First-principles data

crystal & case & theory & remark & adsorption energy, negative when adsorption is favourable [eV] \\
\hline
octafluorocyclobutane adsorbed on hydroxylated α-Al2O3(0001), with 15.3 bridging OH per nm² & undissociated, 0.73 molecules/nm² & r²SCAN+rVV10 & not checked against measurements & -0.46 \\